According to PBE, TiZr3O8 (space group P-4m2) has an energy of formation of -3.24 eV per atom.

According to PBE, BiAl₃O₆ (space group Pm) has an energy of formation of -2.30 eV per atom.

At the PBEsol level, VOS (space group Pmn2₁) shows an energy of formation of -1.50 eV per atom.

At the PBE level, MgCoAu (space group Amm2) (under 5 GPa pressure) shows a net moment of 0.48 μB per atom.

According to LDA, Pb₂ZrSnO₆ (space group Pmm2) has a volume of 13.7 Å³ per atom.

According to rev-vdW-DF2, LiSbO₂ (space group P4mm) has a volume of 14.6 Å³ per atom.

At the HSE06 level, a 2D sheet of ScGeBiSe₄ (remark: doubtful) shows an electron affinity of 5.13 eV.

According to r2SCAN, InPb₄Te₅ (space group I4/mmm) (ε_[100] = -3%, uniaxial) has a volume of 33.7 Å³ per atom.

At the PET-OMat-S (machine-learned potential) level, TeMoO6 (space group Pmm2) (remark: without LO-TO splitting) shows a top optical phonon of 848 cm⁻¹.

At the rSCAN level, ordered Ba₀.₇₅Ca₀.₂₅MnO₃ (space group P3̄m1) (remark: not the ground state) shows a largest spin moment on one atom of 2.707 μB.

According to r2SCAN+rVV10, Cr₃B₄ (space group Immm) (biaxial ε∥ = +1%, (001) plane) has a density of states within about 0.2 eV of the Fermi level of 0.645 states/eV per atom.

At the PBEsol level, Zr₂SiPb (space group Pmn2₁) (ε_[010] = -3%, uniaxial) shows a lattice constant a of 4.018 Å, a lattice constant b of 7.182 Å, a lattice constant c of 5.678 Å, a density of 8.468 g/cm³, a mean distance to the nearest neighbour of 2.749 Å and a shortest distance from Si to its first shell of neighbours of 2.709 Å.

At the rSCAN level, IrAgCuAl₉ (space group P4mm) shows a density of states within about 0.4 eV of the Fermi level of 0.321 states/eV per atom.

According to PET-OMAD-S (machine-learned potential), AgPd₆AuSn₄ (space group C2/m) (ε_biax = +2% in the (001) plane, all other strains zero) has an energy relative to the unstrained cell of 11.23 meV/atom and a mean in-plane stress, positive in tension of 5.072 GPa.

At the PBE level, La₄CrGa₆Ge₆ (space group Im3̄m) shows an energy of formation of -0.52 eV per atom.

At the r2SCAN level, Pb3Hf2O7 (space group I4/mmm) (at 1.5 GPa) shows a lattice constant a of 4.099 Å, a lattice constant c of 20.95 Å, a density of 10.29 g/cm³, a mean distance to the nearest neighbour of 2.177 Å and a mean distance from the Pb site to its first shell of neighbours of 2.810 Å.